Computed values

Compound; System; Functional; Remark; ΔE_B(O 1s) with respect to the pristine-film O average [eV]
a-InGaZnO4 at a low density of 5.24 g/cm³; "O atom (neighbours Ga at 1.90 Å (which has 4 O), Zn at 1.96 Å (4 O), Zn at 2.08 Å (3 O), In at 2.23 Å (5 O); 2.67 Å from the defect) at interstitial H (charge -1; as H on metal; nearest metals Zn at 1.6 Å, Zn at 1.7 Å, Ga at 3.0 Å, In at 3.1 Å and Zn at 3.1 Å)"; LAK ΔSCF on r²SCAN geometries; "not checked against measurements; a learned potential made the glass; usually not the lowest form at this charge; includes a lasting rearrangement of the glass; without the cell's charged background, about 0.2 eV higher per unit of positive charge"; 0.29